Computed values

Within r2SCAN, the (011) surface of CaFeO3 (P21/c) is found to have a surface energy σ of 1.24 J/m².

A (2 1 0) slab of HfPdBa2O6 (Fm-3m) was studied in r²SCAN+rVV10, where its surface energy σ equals 1.81 J/m².

Within r2SCAN, a (21-31) slab of WTa3In3RbO12 (R-3m) (remark: perhaps lowered by a distortion) is found to have a surface energy σ of 0.82 J/m².

Within r2SCAN, a (0 0 1) slab of Sc2Zn2Bi2Ba3O5 (I4/mmm) (remark: may be polar) is found to have a surface energy σ of 0.78 J/m².